When monoclinic C4H12O3Si [P21/c, monoclinic] is calculated with r2SCAN+rVV10, the n-type DOS effective mass is 1.2 m0, the electron effective density of states (Nc) at 300 K is 3.3e+19 cm⁻³, the energy of the next conduction band above the lowest one is 0.22 eV, the hole effective mass is 11 m0, the mdh* is 14 m0 and the effective density of states for holes at T = 300 K is 1.3e+21 cm⁻³.

We ran r2SCAN on orthorhombic RuRb5O4F2 [Amm2, orthorhombic] and found that its n-type DOS effective mass is 10 m0, its electron effective density of states (Nc) at 300 K is 8.1e+20 cm⁻³, its energy distance to the next-lowest conduction band with the same spin orientation is 0.48 eV, its hole effective mass is 20 m0, its mdh* is 11 m0 and its effective density of states for holes at T = 300 K is 9.4e+20 cm⁻³.

We ran r2SCAN+U on tetragonal CrInLi2O4 [I-4m2, tetragonal] and found that its n-type DOS effective mass is 2.9 m0, its electron effective density of states (Nc) at 300 K is 1.2e+20 cm⁻³, its energy distance to the next-lowest conduction band with the same spin orientation is 0.52 eV, its hole effective mass is 4.2 m0, its mdh* is 9.5 m0 and its effective density of states for holes at T = 300 K is 7.4e+20 cm⁻³.

When triclinic SbI3Cl8 [P-1, triclinic] is calculated with r2SCAN+rVV10, the n-type DOS effective mass is 3.7 m0, the electron effective density of states (Nc) at 300 K is 1.8e+20 cm⁻³, the energy of the next conduction band above the lowest one is 0.54 eV, the hole effective mass is 3.4 m0, the mdh* is 5.3 m0 and the effective density of states for holes at T = 300 K is 3.1e+20 cm⁻³.

We ran r2SCAN on α-P3N5 [C2/c] and found that its n-type DOS effective mass is 2.4 m0, its electron effective density of states (Nc) at 300 K is 9.5e+19 cm⁻³, its energy of the next conduction band above the lowest one is 0.97 eV, its hole effective mass is 1.0 m0, its mdh* is 1.1 m0 and its effective density of states for holes at T = 300 K is 2.7e+19 cm⁻³.

When monoclinic PaHo2Cs2S6 [C2/m, monoclinic] is calculated with r2SCAN+rVV10, the n-type DOS effective mass is 1.5 m0, the electron effective density of states (Nc) at 300 K is 4.5e+19 cm⁻³, the energy distance to the next-lowest conduction band with the same spin orientation is 0.09 eV, the energy offset to the CBM of the other spin channel is 0.10 eV, the mdh* is 11 m0 and the effective density of states for holes at T = 300 K is 9.5e+20 cm⁻³.

When Os2As3P [Pm] is calculated with r2SCAN, the n-type DOS effective mass is 1.6 m0, the electron effective density of states (Nc) at 300 K is 4.9e+19 cm⁻³, the energy of the next conduction band above the lowest one is 0.07 eV, the hole effective mass is 1.2 m0, the mdh* is 2.3 m0 and the effective density of states for holes at T = 300 K is 8.8e+19 cm⁻³.

When Li2MgHgF8 [Cmmm] is calculated with r2SCAN, the n-type DOS effective mass is 4.8 m0, the electron effective density of states (Nc) at 300 K is 2.7e+20 cm⁻³, the energy distance to the next-lowest conduction band with the same spin orientation is 0.55 eV, the hole effective mass is 3.5 m0, the mdh* is 6.7 m0 and the effective density of states for holes at T = 300 K is 4.4e+20 cm⁻³.

We ran r2SCAN+rVV10 on rhombohedral BiLiNa2Cl6 [R3, rhombohedral] and found that its n-type DOS effective mass is 7.0 m0, its electron effective density of states (Nc) at 300 K is 4.7e+20 cm⁻³, its energy of the next conduction band above the lowest one is 0.04 eV, its hole effective mass is 7.6 m0, its mdh* is 13 m0 and its effective density of states for holes at T = 300 K is 1.2e+21 cm⁻³.

When In2MoO6 [P42/mnm] is calculated with r2SCAN, the n-type DOS effective mass is 0.75 m0, the electron effective density of states (Nc) at 300 K is 1.6e+19 cm⁻³, the energy of the next conduction band above the lowest one is 1.10 eV, the hole effective mass is 2.2 m0, the mdh* is 2.1 m0 and the effective density of states for holes at T = 300 K is 7.5e+19 cm⁻³.

When monoclinic SnCa4Se5 [C2/m, monoclinic] is calculated with r2SCAN+rVV10, the n-type DOS effective mass is 0.77 m0, the electron effective density of states (Nc) at 300 K is 1.7e+19 cm⁻³, the energy of the next conduction band above the lowest one is 0.42 eV, the hole effective mass is 1.9 m0, the mdh* is 2.8 m0 and the effective density of states for holes at T = 300 K is 1.2e+20 cm⁻³.

We ran r2SCAN+rVV10 on cubic Ca3SbBr3 [Pm-3m, cubic] and found that its n-type DOS effective mass is 1.3 m0, its electron effective density of states (Nc) at 300 K is 3.6e+19 cm⁻³, its energy of the next conduction band above the lowest one is 0.00 eV, its hole effective mass is 0.50 m0, its mdh* is 0.97 m0 and its effective density of states for holes at T = 300 K is 2.4e+19 cm⁻³.

When monoclinic CrAgSrSe3 [P21/m, monoclinic] is calculated with r2SCAN, the n-type DOS effective mass is 1.9 m0, the electron effective density of states (Nc) at 300 K is 6.4e+19 cm⁻³, the energy distance to the next-lowest conduction band with the same spin orientation is 0.18 eV, the energy offset to the CBM of the other spin channel is 0.57 eV, the hole effective mass is 0.64 m0 and the mdh* is 0.98 m0.

When tetragonal TaCrInO6 [P42nm, tetragonal] is calculated with r2SCAN+U, the n-type DOS effective mass is 2.7 m0, the electron effective density of states (Nc) at 300 K is 1.1e+20 cm⁻³, the energy distance to the next-lowest conduction band with the same spin orientation is 0.00 eV, the energy offset to the CBM of the other spin channel is 1.77 eV, the hole effective mass is 2.8 m0 and the mdh* is 2.7 m0.

When orthorhombic PtK3O2 [Pnnm, orthorhombic] is calculated with r2SCAN, the n-type DOS effective mass is 24 m0, the electron effective density of states (Nc) at 300 K is 3e+21 cm⁻³, the energy distance to the next-lowest conduction band with the same spin orientation is 0.00 eV, the hole effective mass is 25 m0, the mdh* is 15 m0 and the effective density of states for holes at T = 300 K is 1.4e+21 cm⁻³.

When monoclinic MnKGeF5 [C2/c, monoclinic] is calculated with r2SCAN+U, the n-type DOS effective mass is 6.7 m0, the electron effective density of states (Nc) at 300 K is 4.4e+20 cm⁻³, the energy distance to the next-lowest conduction band with the same spin orientation is 0.66 eV, the hole effective mass is 7.8 m0, the mdh* is 7.4 m0 and the effective density of states for holes at T = 300 K is 5e+20 cm⁻³.

When orthorhombic MoRb2O2F4 [Cmc21, orthorhombic] is calculated with r2SCAN, the n-type DOS effective mass is 30 m0, the electron effective density of states (Nc) at 300 K is 4.1e+21 cm⁻³, the energy of the next conduction band above the lowest one is 0.00 eV, the hole effective mass is 12 m0, the mdh* is 19 m0 and the effective density of states for holes at T = 300 K is 2.1e+21 cm⁻³.

When monoclinic TmHo2K3Se6 [C2/m, monoclinic] is calculated with r2SCAN+rVV10, the n-type DOS effective mass is 1.3 m0, the electron effective density of states (Nc) at 300 K is 3.9e+19 cm⁻³, the energy of the next conduction band above the lowest one is 0.40 eV, the hole effective mass is 0.68 m0, the mdh* is 1.3 m0 and the effective density of states for holes at T = 300 K is 3.9e+19 cm⁻³.

When monoclinic FeK2F6 [C2/m, monoclinic] is calculated with r2SCAN+U, the n-type DOS effective mass is 6.7 m0, the electron effective density of states (Nc) at 300 K is 4.4e+20 cm⁻³, the energy offset to the CBM of the other spin channel is 1.71 eV, the hole effective mass is 7.0 m0, the mdh* is 9.1 m0 and the effective density of states for holes at T = 300 K is 6.9e+20 cm⁻³.

When rhombohedral Pu3Na4SbS8 [R-3m, rhombohedral] is calculated with r2SCAN, the n-type DOS effective mass is 16 m0, the electron effective density of states (Nc) at 300 K is 1.5e+21 cm⁻³, the energy distance to the next-lowest conduction band with the same spin orientation is 0.00 eV, the energy offset to the CBM of the other spin channel is 0.50 eV, the mdh* is 22 m0 and the effective density of states for holes at T = 300 K is 2.6e+21 cm⁻³.

We ran r2SCAN+rVV10 on trigonal PaNaRbBr6 [P-31c, trigonal] and found that its n-type DOS effective mass is 18 m0, its electron effective density of states (Nc) at 300 K is 1.9e+21 cm⁻³, its energy distance to the next-lowest conduction band with the same spin orientation is 0.00 eV, its energy offset to the CBM of the other spin channel is 0.42 eV, its mdh* is 23 m0 and its effective density of states for holes at T = 300 K is 2.7e+21 cm⁻³.

When rhombohedral Tl2CaC2O6 [R-3m, rhombohedral] is calculated with r2SCAN+rVV10, the n-type DOS effective mass is 5.5 m0, the electron effective density of states (Nc) at 300 K is 3.2e+20 cm⁻³, the energy of the next conduction band above the lowest one is 0.27 eV, the hole effective mass is 3.3 m0, the mdh* is 4.4 m0 and the effective density of states for holes at T = 300 K is 2.3e+20 cm⁻³.

We ran r2SCAN on cubic InBiBa2O6 [Pn-3, cubic] and found that its n-type DOS effective mass is 0.27 m0, its electron effective density of states (Nc) at 300 K is 3.5e+18 cm⁻³, its energy of the next conduction band above the lowest one is 3.07 eV, its hole effective mass is 2.2 m0, its mdh* is 4.9 m0 and its effective density of states for holes at T = 300 K is 2.7e+20 cm⁻³.

We ran r2SCAN+U on triclinic Fe2Co2CaBaO7 [P1, triclinic] and found that its n-type DOS effective mass is 18 m0, its electron effective density of states (Nc) at 300 K is 2e+21 cm⁻³, its energy distance to the next-lowest conduction band with the same spin orientation is 0.11 eV, its hole effective mass is 15 m0, its mdh* is 10 m0 and its effective density of states for holes at T = 300 K is 7.9e+20 cm⁻³.